Calculated properties

Formula & Symmetry & System & Method & Remark & Result \\
\hline
gaseous SbCl2(NEt2) & - & name: dichloro(diethylamido)antimony & binary-encounter-Bethe (BEB) theory on G0W0 levels//ωB97X-D3(BJ) & not checked against measurements & electron energy at the peak of the ionization cross section 69 eV \\
a-In-Zn-O (cation ratio In:Zn = 2:1) & - & In atom (with a share of the trapped electrons; neighbours O at 2.06, 2.14 and 2.16 Å; nearest metal Zn at 2.99 Å; 1.23 Å from the defect) at an O vacancy (charge 0; the missing O was bonded to 3 In and 1 Zn; nearest metals In at 1.2 Å, In at 2.2 Å, In at 2.4 Å, Zn at 2.6 Å and In at 3.6 Å) & HSE06 on r2SCAN geometries & such values missed their lab check, which had only other elements; a learned potential made the glass; it may ionize in a larger cell & quadrupole coupling C_Q of ¹¹⁵In -254 MHz; field-gradient asymmetry η 0.75 \\
initially clean Pd(111) after adsorption of 7.6 O atoms per nm² & - & removal of one surface atom as Pd(g), cell area 0.79 nm² & r2SCAN+rVV10 & not checked against measurements; a rebuilt layer, which a real surface needn't reach; an upper bound; its electronic state is in doubt; r2SCAN+rVV10's magnetism here may be an artefact & removal energy (at the easiest site found, with any ligands taken from the surface) 5.00 eV \\
initially bare 4H-SiC(11-20), after adsorbing 0.9 HCl per nm² & - & 1.07 nm² cell & r2SCAN+rVV10 & from a provisional projection & mean H-C ICOHP (added H bonded to 1 C) -7.93 eV; mean H-C bond order ICOBI (added H bonded to 1 C) 0.89 \\
bare Rh(111) surface & - & loss peak (mostly the C-H stretch of CH3 bonded to N; the lower in wavenumber of 2 such) in the infrared difference spectrum (after less before, reacting groups only, field normal to the surface, 20 cm-1 line width) of the step NMe2* + H* → HNMe2 (earlier: HNMe2 dissociates at a bond to H), simulation cell of 1.0 nm² & r2SCAN+rVV10 & not checked against measurements; the product may have lower forms & infrared intensity lost (per cell, as that of one line of the same height) 3.7 km/mol \\
amorphous In-Ga oxide (In:Ga = 1:2) & - & O atom (bonded to 3 Ga at 1.88 to 1.92 Å), defect-free, quenched sample 5 & LAK on r2SCAN geometries & such values missed their lab check; a learned potential made the glass & quadrupole coupling C_Q of ¹⁷O 6.88 MHz \\
alpha-Al₂O₃ & - & Y–O defect pair (Y_Al–Oᵢ), charge 0, C1 symmetry, atom: the defect's O, with 1 O, 1 Al and 1 Y as neighbours & r2SCAN meta-GGA & - & on-site force constant (stiffest axis, with all other atoms held) 44.8 eV/Å²; on-site force constant (middle axis, with all other atoms held) 24.4 eV/Å²; on-site force constant (softest axis, with all other atoms held) 8.85 eV/Å² \\
Ti(N(CH3)2)2Cl2 adsorbed on Al-terminated γ-TiAl(110) precovered with 3.7 CH3CH(CH2)CH3 per nm² & - & A = 1.37 nm² & optB88-vdW//rev-vdW-DF2 & the same calculation in rev-vdW-DF2 missed its lab check on clean surfaces; the surface itself rearranges; may include a further rebuilding of the surface; it binds differently on the clean surface & change in adsorption energy from the clean surface (positive if weaker) 1.63 eV \\
a free-standing (100) film of 6 cation layers cut from polar orthorhombic (Pca21) HfO2 & - & polar axis c, with 1 × (3 O replaced by 2 N) on each face per 25 Å² cell & r2SCAN+rVV10 & not checked against measurements & change from the bulk in the spacing between cation layers 1 and 2 (counted from the surface, mean of both faces) -5.8 %; change from the bulk in the spacing between cation layers 2 and 3 (counted from the surface, mean of both faces) -0.9 %; change from the bulk in the spacing between cation layers 3 and 4 (counted from the surface, mean of both faces) 0.3 % \\
Ga1 In1 O4 Zn1 & #160 & Ir substitutional on Zn, ordered structure, charge state +3, phonon-carrier scattering neglected, defect concentration 1×10²⁰ cm⁻³, directionally averaged & r2SCAN + T-matrix and Boltzmann transport & this method missed its lab check on dopants that give free carriers; the real, disordered material conducts heat much less well & lattice thermal conductivity at 300 K (with only the defect's mass change) 18.3 W/(m K) \\
*Ru(CH₃)Cl(CO)₃ + *H → *RuCl(CO)₃ + *CH₄ on the mixed Al/Ru-terminated RuAl(110) surface & - & - & optB88-vdW//rev-vdW-DF2 & this method puts whole depositions too far uphill & reaction energy (each species adsorbed separately) 0.03 eV \\
β-Si3N4(0001) with 6.0 NH2 and 6.0 NH per nm² & - & reaction N-H* + Cu(hfac)2 → N-Cu(hfac)* + Hhfac (first ligand exchange), 1.50 nm² cell & HSE06-D3(BJ)//r2SCAN+rVV10 & r2SCAN+rVV10 missed its lab check on barriers; the path ends above the lowest product, and the step's own rise may be far lower & overall barrier (largest rise from any state to a later one, desorption included) 1.96 eV \\
reaction Ni(dmap)2(g) + 2 SiH3N(CH3)2(g) → NiSi2(s) + Hdmap(g) + CH3N(CH3)CH2C(CH3)O(g) + 2 HN(CH3)2(g) + 2 H2(g) & - & Hdmap: 1-dimethylamino-2-propanol, dmap: 1-dimethylamino-2-propoxide & optB88-vdW//rev-vdW-DF2 & this method missed its lab check, putting depositions too far uphill & electronic reaction energy -0.24 eV; reaction free energy with each gas at 1 bar (200 °C) -2.46 eV; reaction free energy with each gas at 1 bar (300 °C) -2.91 eV; reaction free energy with each gas at 1 bar (400 °C) -3.36 eV \\
gas-phase reaction HfCl₄ + PH₃ → Hf(PH₂)Cl₃ + HCl & - & - & CCSD(T)//ωB97X-D3(BJ) & the same calculation in ωB97M-V missed its lab check on transition metals' reaction enthalpies & reaction enthalpy at 298 K 143.6 kJ/mol \\
a-Ga-Zn-O (cation ratio Ga:Zn = 5:1) & - & O atom (of a hydroxyl; neighbours Ga at 1.89 Å (which has 5 O), Ga at 1.89 Å (4 O); H at 1.001 Å; 1.0 Å from the defect) at interstitial H (charge -1; as a hydroxyl; nearest metals Ga at 2.4 Å, Ga at 2.5 Å, Ga at 2.5 Å, Ga at 2.6 Å and Zn at 2.6 Å) & r2SCAN meta-GGA & such values missed their lab check; a learned potential made the glass; metals trap two of the electrons; includes a lasting rearrangement of the glass & quadrupole coupling C_Q of ¹⁷O 7.08 MHz; field-gradient asymmetry η 0.26 \\
bulk InSb (F-43m) in which 3.12% of the indium sites are occupied by boron (impurity density 4.5×10²⁰ cm⁻³) & - & periodically repeated neutral impurity, at the pure host's r2SCAN+rVV10 lattice constants, SOC not included & r2SCAN meta-GGA & not checked against measurements; the doped cell's gap is inverted; the doped cell is a semimetal & shift on doping of the lowest level into which the conduction band edge splits -0.161 eV; spectral weight of the lowest level into which the conduction band edge splits 89 %; shift on doping of the second-lowest level into which the conduction band edge splits 0.556 eV; spectral weight of the second-lowest level into which the conduction band edge splits 8 % \\